1. SiCl4 in I-43m, #217, at 0.5 GPa: DD-r²SCANH calculated band gap 9.75 eV
2. Cu2NiO2 in C2/c, spins parallel: r2SCAN meta-GGA calculated band gap 0.31 eV
3. C6H17AsN2O5 in P-1, #2: HSE06+D3 calculated band gap 5.56 eV
4. Sc3Rh2Pt intermetallic in P4/mmm, #123, -3% biaxial strain in the (001) plane: HSE06 hybrid DFT calculated band gap 0.00 eV
5. lanthanum molybdenum nitride LaMoN3 in P2_1/m, #11, +1% biaxial strain in the (001) plane: r2SCAN meta-GGA calculated band gap 1.67 eV
6. Mg2GeSe4 in Fd-3m: HSE06 hybrid DFT calculated band gap 0.19 eV; vs lab value: Mg2GeSe4 (orthorhombic, Pnma): band gap = 2.02 eV (single crystal)
7. HfTi3CN2 in P1, #1, -1.6% uniaxial strain along [100]: HSE06 hybrid DFT calculated band gap 0.00 eV
8. GeSi5 in P2/c, #13, +1% biaxial strain in the (001) plane: TPSSh calculated band gap 0.91 eV
9. TiSi3VC5 in P3m1, #156, on the lattice of TiSi3TaC5: LAK calculated band gap 0.00 eV
10. YGa5AlN7 in R3m: DFT-LDA calculated band gap 0.48 eV
11. hafnium ruthenium carbide HfRu3C in Pm-3m, #221, +1.6% biaxial strain in the (110) plane, other dimensions held: DFT (PBEsol) calculated band gap 0.00 eV
12. ordered Mg0.25Zn0.75Se0.125S0.125Te0.75 in Cm, #8: evGW0@r²SCAN calculated band gap 2.59 eV